Simulation summary

Calculations on BH$_{2}$OH on Mo(110) with r²SCAN+rVV10//rev-vdW-DF2 (remark: the same calculation in rev-vdW-DF2 missed its lab check on binding energies) yield a harmonic free energy of adsorption at 10 Pa and 200 °C of -1.13 eV, a harmonic free energy of adsorption at 10 Pa and 300 °C of -0.86 eV and a harmonic free energy of adsorption at 10 Pa and 400 °C of -0.60 eV.